Calculated properties

the gas-phase dissociative ionization e⁻ + AsEt2 → AsEt + C2H5⁺ + 2 e⁻
functional: r2SCAN-D4//ωB97X-D3(BJ)
remark: not checked against measurements
thermochemical threshold E_th(0 K): 10.55 eV

amorphous InGaZnO4 of low density (5.24 g/cm³), Ga atom (neighbours O at 1.80, 1.86 and 1.88 Å; H at 1.65 Å; nearest metal Zn at 2.99 Å; 1.65 Å from the defect) at an O vacancy holding one H (charge +1; as H on metal; the missing O was bonded to 2 Ga and 1 Zn; nearest metals Ga at 1.7 Å, Ga at 1.8 Å, Zn at 3.4 Å, Ga at 3.9 Å and In at 3.9 Å)
functional: r²SCAN
remark: not checked against measurements; a learned potential made the glass; without the cell's charged background, about 0.2 eV higher per unit of positive charge; with the core hole its sign may differ
initial-state contribution to the Ga 1s binding energy shift from the average over Ga atoms in the defect-free film: 0.36 eV
ΔE_B(Ga 1s, initial state) with respect to the same site in the defect-free cell: 0.76 eV

α-In₂Se₃ homobilayer in the AcBbA BcCaB configuration with both tetrahedrally coordinated sides at the interface, under +2% biaxial strain, stacking listed bottom to top, anions in uppercase
functional: rev-vdW-DF2
remark: not checked against measurements; a layer's own planes slip at some shifts, so it may keep its form only by symmetry
calculated band-gap energy: 0.42 eV

unpassivated silicon (100) in the p(2×2) tilted-dimer structure, surface Si atom (bonded to 3 Si, and to Cl of the adsorbate; 0.4 Å below the adsorbate-free surface's top heavy atom) beside intact adsorbed AlMe2Cl, areal coverage of 0.85 per square nanometer
functional: r2SCAN ΔSCF on r2SCAN+rVV10 geometries
remark: its lab check passed, but had no case like this; partly dissociated, with a bond stretched by over 18%; at best metastable, as a reacted form is lower
Si 2p3/2 core ionization energy (relative to the vacuum level of the surface with no adsorbate, calibrated using one experimental peak): 105.07 eV
Si 2p3/2 CLS relative to the substrate component: 0.83 eV
ΔBE_initial(Si 2p3/2) vs. substrate peak: 0.69 eV
core-hole screening contribution to the Si 2p3/2 BE shift relative to the substrate signal: 0.14 eV

In-Ga-Zn oxide (amorphous, 1:1:4 metal atomic ratio), In atom (neighbours O at 2.08, 2.13, 2.15, 2.17 and 2.32 Å; nearest metal Ga at 3.02 Å; 3.09 Å from the defect) at an O vacancy (charge +1; the missing O was bonded to 2 In and 2 Zn; nearest metals In at 1.7 Å, Zn at 2.0 Å, Zn at 2.3 Å, Ga at 3.0 Å and In at 3.1 Å)
functional: LAK on r2SCAN geometries
remark: not checked against measurements; a learned potential made the glass; the isotropic part lacks core polarization; this form is never the stable one in HSE06
isotropic hyperfine constant A_iso of ¹¹⁵In: 34.6 MHz
¹¹⁵In A-tensor principal value (smallest by absolute value): 33.3 MHz
second-strongest principal hyperfine coupling to the indium-115 nucleus: 35.2 MHz
principal hyperfine parameter A_ii of ¹¹⁵In (largest in magnitude): 35.2 MHz

amorphous HfO2 with 6.7 OH per nm², reaction [C5H7O2]* + HfCp2Me2 → Me* + [C5H7O2]Hf(C5H5)2Me* (HfCp2Me2 = bis(cyclopentadienyl)dimethylhafnium) at a full inhibitor layer of acetylacetone (enol) (bound by Hacac + OH* → C5H7O2* + H2O; 3.3 per nm²), less one molecule per cell,, 1.19 nm² cell
functional: optB88-vdW//r2SCAN+rVV10
remark: not checked against measurements; an unconfirmed saddle; one patch of a glass that a learned potential made
transition-state energy relative to the separated reactants: 0.62 eV
E_TS − E_IS, with the adsorbed state as initial state (IS): 1.42 eV

thermal ALD of MoSi2 on Si-terminated tetragonal MoSi2(112) from MoBr4, then SiH2I2, doses: 10 Pa for 2 s then 100 Pa for 10 s, with 5 s purges
functional: a mean-field microkinetic model on optB88-vdW//rev-vdW-DF2 (worse than guessing on published processes)
remark: this model missed its lab check; growth from the precursor alone may be false; some by-products' volatility is assumed; no growth of MoSi2, with solid MoBr2 favoured; that may be false, as this functional puts deposition too far uphill
net growth per cycle (GPC) of Mo at 100 °C: 0.00 atoms/nm²
net growth per cycle (GPC) of Si at 100 °C: 0.00 atoms/nm²

one Ne atom on free-standing monolayer h-BN with a six-atom hole (one ring) whose 6 rim atoms each carry one H
functional: RPBE-D3(0) on r2SCAN+rVV10 geometries
remark: r2SCAN+rVV10 missed its lab check on the few such cases measured; partly strain, at r2SCAN+rVV10's lattice constant
energy at the top of the permeation barrier, measured from the gas-phase level: 0.60 eV
ΔE‡ for passage through the sheet from the physisorption well: 0.65 eV

Mg segregated at the Σ3 (112)[1-10] symmetric tilt grain boundary in fcc Cu, solute coverage of one atom per 0.63 nm²
functional: PBEsol
remark: only its sign in r2SCAN was checked against measurements
Rice-Wang change in cleavage work per impurity atom (negative when embrittling), impurity at its minimum-energy site on either cleaved surface: -0.49 eV

gas-phase electron–OsO₂Cl collision process yielding the OsO₂⁺ fragment ion, a neutral Cl atom and 2 free electrons
functional: r2SCAN-D4//ωB97X-D3(BJ)
remark: not checked against measurements
thermochemical threshold E_th(0 K): 14.09 eV

regular-density glassy SiO₂ (structure created by bond switching), reaction Si-O + HF → Si-F + H-O of one molecule with one Si-O bond, before reaction, molecule next to a 1.62 Å scissile bond chosen as representative, where the attacked silicon has 4 O ligands and the leaving oxygen binds 2 Si at 157° to the bond
functional: r2SCAN+rVV10
remark: the glass is a bond-switching model
distance between the attacked Si and the leaving O: 1.62 Å
distance from the molecule-derived F to the attacked Si site: 3.54 Å
separation of the migrating hydrogen from the molecule-derived fluorine: 0.95 Å
internuclear distance r from the migrating H to the leaving-group O: 3.28 Å

a-InGaO (In:Ga = 3:1), O atom (bonded to 2 In and 1 Ga; 3.85 Å from the defect) at an O vacancy (charge +2; the missing O was bonded to 1 In and 2 Ga; nearest metals Ga at 2.1 Å, In at 2.3 Å, Ga at 2.8 Å, In at 3.4 Å and Ga at 3.4 Å)
functional: HSE06 on r2SCAN geometries
remark: such values missed their lab check; a learned potential made the glass; includes a lasting rearrangement of the glass
NQCC C_Q for ¹⁷O: 5.38 MHz

wurtzite Al₀.₇₅Sc₀.₂₅N containing 8.33 at.% boron relative to total cations, film orientation (0001), -3% biaxial strain, Al₃₂Sc₁₂B₄N₄₈ simulation cell, one quasi-random structure
functional: r²SCAN
remark: not checked against measurements
longitudinal sound velocity v_33^D: 9.96 km s⁻¹

SiBrI₃(a) → SiI₃(a) + Br(a) on the Si-terminated (112) face of the tetragonal polymorph of WSi₂
functional: r2SCAN+rVV10//rev-vdW-DF2
remark: not checked against measurements; an adsorbate has partly split
ΔE_rxn (species adsorbed separately): -0.56 eV

gaseous WCl2(NH2), name: amidodichlorotungsten
functional: ωB97M-V//ωB97X-D3(BJ)
remark: the doublet is spin-contaminated, so the true gap may differ much
E_el(doublet) − E_el(quartet): 0.39 eV

amorphous Si₃N₄ with areal densities of 4.3 × 10¹⁴ NH₂/cm² and 4.3 × 10¹⁴ NH/cm², C atom (bonded to 3 H and C) of intact adsorbed butanal, areal coverage of 0.86 per square nanometer
functional: PBEsol ΔSCF on r2SCAN+rVV10 geometries
remark: its lab check passed, but had no case like this; one small patch, and a learned potential made the glass; the surface is metastable, as it has a lower form; at best metastable, as a reacted form is lower
C 1s core ionization energy (relative to the vacuum level of the surface with no adsorbate, calibrated using one experimental peak): 289.67 eV

product complex of the gas-phase ligand exchange Ti(CH3)2Cp2 + AlH3 → TiH(CH3)Cp2 + AlH2(CH3), 2S+1 = 1
functional: ωB97X-D3(BJ)
entropy relative to the separated reactants at 298 K and 1 bar: -133.9 J/(mol K)
Ti–Al distance for the extra bond between the two reactants: 3.31 Å
Mayer bond order of the additional Ti–Al bond between the two reactants: 0.22
Hirshfeld partial charge summed over the first reactant's atoms: 0.19 e

short-circuited SrRuO₃/BaTiO₃/SrRuO₃ (001) capacitor with a tetragonal P4mm film and RuO₂-terminated electrodes, 17 cation planes thick, ending in BaO, cubic perovskite SrRuO3 strained to fit the film, abrupt single-domain model, with Ca in place of all the outermost cations at its top interface, polarized away from the top interface
functional: r2SCAN+rVV10
remark: not checked against measurements
out-of-plane strain at the film centre with respect to bulk constrained to the same in-plane lattice: -0.9 %
average out-of-plane polar off-centering of cations relative to anions in the bulk: 0.14 Å

gas-phase dissociative ionization e⁻ + ScH(OMe)2 → ScH(OMe) + OCH3⁺ (rearranged) + 2 e⁻
functional: CCSD(T)//ωB97X-D3(BJ)
remark: not checked against measurements
thermochemical threshold E_th(0 K): 12.43 eV

Ca-substituted polar orthorhombic HfO₂ with Ca on 6.25% of cation sites and 3.12% of the O sites vacant to compensate it, biaxially strained (+2%) (111) film, one Hf₃₀Ca₂O₆₂ special quasi-random supercell, monodomain state, direction 1 the long axis and direction 3 the polar axis, with P measured from fluorite
functional: PBEsol
remark: not checked against measurements
piezoelectric tensor component e33: -1.00 C/m²
piezoelectric tensor component e31: -1.65 C/m²
piezoelectric tensor component e32: -1.61 C/m²
piezoelectric tensor component e15: -0.21 C/m²
piezoelectric tensor component e24: 0.68 C/m²

4H-SiC in P6₃mc, hexagonal, Pd atom occupying a C lattice site (Pd_C), 4H, hex. C site, net charge +2, 1E+20 defects/cc, excl. free-carrier scattering, orientation avg.
functional: PBEsol (partly with r2SCAN force constants) + T-matrix and Boltzmann transport
remark: the same calculation in r2SCAN missed its lab check on dopants that give free carriers; the defect's scattering is probably a little low; from a small supercell, whose images affect the defect strongly
lattice thermal conductivity κ_L at 200 K: 191 W/(m K)
lattice thermal conductivity κ_L at 400 K: 122 W/(m K)
lattice thermal conductivity κ_L at 600 K: 89.8 W/(m K)

O interstitial in an Pt(111)/amorphous HfO₂/Pt(111) stack, 2.9 Å deep in the electrode from interface 1, areal density 9.9×10¹³ cm⁻²
functional: HSE06
remark: one site in one model; run without spin; only its sign was checked against measurements
electron barrier shift (positive for an increase in effective work function): -0.01 eV

In-Ga-Zn oxide (amorphous, 1:1:2 metal atomic ratio), O atom (neighbours Ga at 1.83 Å (which has 4 O), Ga at 1.84 Å (4 O), In at 2.32 Å (5 O); 2.65 Å from the defect) at interstitial H (charge -1; as H on metal; nearest metals Zn at 1.7 Å, In at 1.9 Å, Zn at 3.2 Å, Ga at 3.3 Å and Ga at 3.3 Å)
functional: r²SCAN
remark: such values missed their lab check; a learned potential made the glass; usually not the lowest form at this charge
NQCC C_Q for ¹⁷O: 4.85 MHz
electric-field-gradient (EFG) asymmetry η: 0.54

cubic Laves phase ZrZn₂
functional: optB88-vdW//rev-vdW-DF2
remark: only collinear orders in a small cell were searched
net magnetic moment per f.u.: 0.82 μ_B
maximum magnetic moment on an individual atom: 0.69 μ_B